r2SCAN meta-GGA run on barium strontium zinc chloride Ba3SrZn3Cl14 in No. 157 finished: V/N = 26 Å3/atom
GFN1-xTB (tight binding) run on titanium vanadium carbide Ti3VC4 in No. 65 finished: V/N = 9 Å3/atom
r2SCAN meta-GGA run on scandium aluminum gallium nitride ScAl6GaN8 in No. 156, +2.4% uniaxial strain along [0001] finished: mean lateral strain ε_lat = -0.479 %
DFT (PBEsol) run on Li2HgGeS3Se in No. 9 (remark: doubtful) finished: hole effective mass (harmonic mean over directions) = 0.468 mₑ